Simulation summary

Li₂ZnSiS₂Te₂ in C2, monoclinic was studied in WC (remark: doubtful), where its CBM effective mass equals 0.32 m_e.
Within DFT (r2SCAN), Cs₂CuAuCl₂Br₄ in I4/mmm, tetragonal is found to have a CBM effective mass of 0.31 m_e.
Within vdW-DF-cx, Ba₃CaPd₂O₆ in C2, monoclinic is found to have a CBM effective mass of 0.76 m_e.
NaAgTeI6 in R3 was studied in HSE06+D3, where its CBM effective mass equals 2.35 m_e.
Within DFT (r2SCAN), BeZnTe₂ in P3m1, trigonal is found to have a CBM effective mass of 0.36 m_e.
Cs3Bi3S3Te2Se in Cm was studied in hybrid DFT (HSE06), where its CBM effective mass equals 0.21 m_e.
Within rVV10, a sheet of PbAt2 in P63mc (1 layer) is found to have a CBM effective mass of 0.19 m_e.
Within DFT (r2SCAN), magnesium orthogermanate in Fddd, orthorhombic is found to have a CBM effective mass of 0.35 m_e.
Cu₂ZrSSeTe in C2/m, monoclinic was studied in DFT (r2SCAN), where its CBM effective mass equals 0.80 m_e.
Within PBEsol+D3(BJ), Al₂PBi in I4̄2d, tetragonal is found to have a CBM effective mass of 0.31 m_e.
Within DFT (r2SCAN), VAlO₃ in P2₁/m, monoclinic (remark: not the ground state; doubtful) is found to have a CBM effective mass of 2.67 m_e.
GaAl3As3Sb in P3m1 was studied in HISS, where its CBM effective mass equals 0.14 m_e.